First-principles data

A Hf atom (in Cl2H2HfN; bonded to N and 2 Cl, and to 4 N of the surface) of the adsorbed product of the step N-HfCl3* + NH3 → N-HfCl2(NH2)* + HCl (earlier: HfCl4 binds at N-H and loses Cl as HCl) on β-Si3N4(0001) with 6.0 NH2 and 6.0 NH per nm² (coverage 0.67 per nm²) was studied in r²SCAN+rVV10 (remark: the product may have lower forms), where its bond length Hf-N equals 2.11 Å, its shortest bond length Hf-Cl equals 2.50 Å, its longest bond length Hf-Cl equals 2.54 Å, its shortest bond length Hf-N (to the surface) equals 2.11 Å, its longest bond length Hf-N (to the surface) equals 2.55 Å and its height above the adsorbate-free surface's top heavy atom equals 0.6 Å.

A Hf atom (in Br2H2HfN; bonded to N and 2 Br, and to 2 O of the surface) of the adsorbed product of the step O-HfBr3* + NH3 → O-HfBr2(NH2)* + HBr (earlier: HfBr4 binds at O-H and loses Br as HBr) on OH-terminated α-cristobalite SiO2(101) bearing 4.9 single Si–OH groups per square nanometer (coverage 0.61 per nm²) was studied in r²SCAN+rVV10 (remark: the product may have lower forms), where its bond length Hf-N equals 2.05 Å, its shortest bond length Hf-Br equals 2.49 Å, its longest bond length Hf-Br equals 2.55 Å, its shortest bond length Hf-O (to the surface) equals 1.93 Å, its longest bond length Hf-O (to the surface) equals 2.37 Å and its height above the adsorbate-free surface's top heavy atom equals 1.3 Å.

A Hf atom (in C9H17HfN2; bonded to 2 N and 5 C, and to N of the surface) of the adsorbed product of the step HfCp(NMe2)3 → Hf(C5H5)(NMe2)2* + NMe2* on clean TiN(100) surface (coverage 0.86 per nm²) was studied in r²SCAN+rVV10 (remark: the program warned about the relaxation's electronic state; the product may have lower forms), where its bond length Hf-N equals 2.17 Å, its shortest bond length Hf-C equals 2.47 Å, its longest bond length Hf-C equals 2.56 Å, its bond length Hf-N (to the surface) equals 2.10 Å and its height above the adsorbate-free surface's top heavy atom equals 2.2 Å.